First-principles data

Compound & Space group & System & Theory & Remark & Result \\
\hline
monoclinic HfO$_{2}$ & - & S–Y defect pair (S$_{O}$–Y$_{Hf}$), charge 0, spin 1/2, on the O site with 3 Hf at a mean 2.08 Å, about C1 symmetry, nucleus: Y with 6 O at 2.16 to 2.32 Å and 1 S at 2.90 Å, part of the defect, 2.9 Å from the atom with the most spin & PBEsol on HSE06 geometries & this charge is never the stable one & ∫(ρ↑ − ρ↓) dV over the atom's Voronoi cell 0.021 electrons \\
4H-SiC & - & Mo incorporated on the Si sublattice (Mo$_{Si}$), 4H polytype, charge -1, spin 3/2, on the quasi-cubic site of Si, about Cs symmetry, nucleus: Si with 4 C at 1.84 to 1.90 Å, 3.09 Å from the atom with the most spin, mean of 2 alike & r2SCAN on HSE06 geometries & - & ∫(ρ↑ − ρ↓) dV over the atom's Voronoi cell 0.063 electrons \\
diamond-cubic Ge & Fd-3m & B–S defect pair (B$_{Ge}$–S$_{Ge}$), at the measured lattice, charge 0, spin 1/2, about Cs symmetry, nucleus: Ge with 4 Ge at 2.42 to 2.44 Å, 2.42 Å from the atom with the most spin & HSE & - & ∫(ρ↑ − ρ↓) dV over the atom's Voronoi cell 0.051 electrons; site-projected net spin of s character (PAW sphere) 0.001 electrons; p contribution to the site's PAW-sphere spin magnetisation 0.013 electrons; d-orbital spin population in the atom's PAW sphere 0.005 electrons \\
HfZrO$_{4}$ & Pc & N–W defect pair (N$_{O}$–W$_{Hf}$), polar orthorhombic phase, Hf and Zr in alternate (001) planes, charge -1, spin 1, on the O site with 2 Hf and 2 Zr at a mean 2.19 Å, about C1 symmetry, nucleus: Hf with 6 O at 2.06 to 2.24 Å and 1 N at 2.19 Å, 3.42 Å from the atom with the most spin & r2SCAN on HSE06 geometries & - & ∫(ρ↑ − ρ↓) dV over the atom's Voronoi cell 0.012 electrons \\